DFT results

compound & space group & system & functional & remark & result & experiment \\
\hline
Eu2BrClF2 & P4mm & at 300 K & r2SCAN & - & median free path of the heat carriers 13 nm; thermal-conductivity-weighted median phonon group velocity 1.9 km/s; median lifetime of heat-carrying phonons 6.7 ps & - \\
Ag3PO4 & C2/c & - & r2SCAN & - & clamped-ion dielectric permittivity ε(∞) 4.32; lattice contribution to the permittivity ε_latt 5.03; refractive index 2.08; n_max − n_min 0.028; sub-gap reflectivity R 0.123; electronic polarizability 13.9 Å³ per formula unit & Ag3PO4 (cubic, H2_1 type): refractive index = 1.975 (at 589 nm) \\
pyrochlore Y2Ge2O7 & Fd-3m & electrons as charge carriers & HSE06 + spin-orbit coupling & - & thermoelectric power at 600 K and a carrier density of 1e+18 cm⁻³ -443 μV K⁻¹; thermoelectric power at 600 K and a carrier density of 1e+19 cm⁻³ -249 μV K⁻¹; thermoelectric power at 600 K and a carrier density of 1e+20 cm⁻³ -91 μV K⁻¹ & - \\
half-Heusler LuNiSb & F-43m & - & r2SCAN & signs depend on the cell's orientation & ionic contribution to the Pockels coefficient r41 -0.69 pm/V & - \\
I4 Se1 Tl6 & P4/mnc & - & r²SCAN+rVV10 & - & gravimetric heat capacity at constant volume (298 K) 0.150 J/g·K & - \\
As1 Cd1 Ge1 P1 Sn1 & P1 & at 600 K & r2SCAN & - & 100 × F_cubic/F_harmonic at classical thermal displacements 26; Γ_4ph as a percentage of Γ_total for heat-carrying phonons 24; percent of lattice heat conduction due to interband phonon tunneling 7 & - \\
Ba1 O8 P2 Sn1 & P-3 & - & r2SCAN & - & dimensionless Fröhlich coupling strength for electrons 3.77; electron polaron binding energy Ep 179 meV; effective mass of the electron polaron 1.5 m_0; αh 6.82; average energy of the polar longitudinal-optic modes 45 meV & - \\
Ag3 Nb1 S4 & P-43m & - & r²SCAN and r²SCAN+rVV10 & signs depend on the cell's orientation & ionic contribution to the Pockels coefficient r41 -0.16 pm/V & - \\
As4 Ge1 Se8 & F-43m & electrons as charge carriers & r²SCAN + spin-orbit coupling & The undoped crystal's own electrons and holes change the coefficient by 10 μV/K or more up to 10¹⁸ per cm³ at 600 K and up to 10¹⁹ at 900 K, and the second set's often at heavier doping and lower temperature too. Those values hang on the gap, and on giving electrons and holes the same relaxation time. r2SCAN usually makes a gap too narrow. HSE06 gives these bands a gap of 0.85 eV & thermoelectric power at 600 K and a carrier density of 1e+18 cm⁻³ -433 μV K⁻¹; thermoelectric power at 600 K and a carrier density of 1e+19 cm⁻³ -315 μV K⁻¹; thermoelectric power at 600 K and a carrier density of 1e+20 cm⁻³ -146 μV K⁻¹; thermoelectric power at 600 K and a carrier density of 1e+21 cm⁻³ -38 μV K⁻¹ & - \\
Mg4 Na1 O12 V3 & I-42d & - & r2SCAN & - & largest ωLO among the polar modes 937 1/cm & - \\
Ba2 Cu1 Ir1 O6 & I4/m & - & r²SCAN and HSE06 & - & clamped-ion dielectric permittivity ε(∞) 6.05; lattice contribution to the permittivity ε_latt 19.1; refractive index 2.46; n_max − n_min 0.219; sub-gap reflectivity R 0.178; electronic polarizability 19.9 Å³ per formula unit & - \\
ordered CdGeAs0.5P1.5 & C2 & - & r2SCAN & - & energy above the ground-state hull 3 meV atom⁻¹; cohesive energy Ec 3.03 eV atom⁻¹; ρ 4.83 g/cm3 & - \\